CsTiCl3 (P63/mmc)
functional: vdW-DF-cx
DOS within ~0.2 eV of EF: 0.530 states/eV per atom
near-EF spin polarization: 87.76 %

HgZnSeTe (R3m)
functional: RPBE
theoretical energy band gap: 0.00 eV

SnSi3Ge4 (P-43m), +2% biaxial strain in the (001) plane
functional: PBE
lowest optical phonon frequency at Γ (imaginary shown as negative): 74.57 cm⁻¹

Zr2CN (R-3m), +1% biaxial strain in the (0001) plane
functional: PW91
theoretical energy band gap: 0.00 eV

BaSrTi2O6 (P4mm), uniaxial [100] strain of +1.2%
functional: PET-OMAD-S (machine-learned potential)
lowest optical phonon frequency at Γ (imaginary shown as negative): -162.6 cm⁻¹

CoNi2Cu2 (R3m)
functional: PBEsol
volume per atom: 10.7 Å³ per atom

TiCrMo2N4 (P3m1), at p = 2.5 GPa
functional: PET-OMat-S (machine-learned potential)
volume per atom: 9.5 Å³ per atom

PbSi4C5 (R3m)
functional: GFN1-xTB (tight binding)
C13: 74.47 GPa
C33: 399.4 GPa
C44: 90.88 GPa
Poisson's ratio (Voigt–Reuss–Hill average): 0.240
vL (polycrystal): 8.050 km/s
transverse elastic wave velocity in the polycrystal: 4.710 km/s

CoMn (R-3m)
functional: PBEsol
remark: doubtful: the cells may be in different spin or electronic states, so their differences needn't come from the stated change
near-EF spin polarization: -2.19 %

Ge3Sn (Fm-3m)
functional: PET-OMat-S (machine-learned potential)
volume per atom: 21.7 Å³ per atom

RhSi (P2_1/c), -1.5% (100) biaxial strain, out-of-plane dimension fixed
functional: PBE
average in-plane stress (tensile positive): -7.777 GPa

SnWS4 (P3m1)
functional: rev-vdW-DF2
volume per atom: 20.5 Å³ per atom